First-principles data

brannerite-type V2MgO6 (C2/m, No. 12) (face: (1 0 -1)) was studied in r2SCAN meta-GGA, where its area fraction of {10−1} facets in the Wulff shape equals 22 %.